Calculated properties

Compound; Space group; Case; Theory; Lattice constant a [Å]; Lattice constant b [Å]; Lattice constant c [Å]; Mean distance from the doped site to its 6 nearest neighbours [Å]; Change in volume per atom [%]
SnZrS3; Pnma; Ta substituting for Zr, 1 in 8; r2SCAN; 9.452; 3.708; 14.06; 2.484; -1.336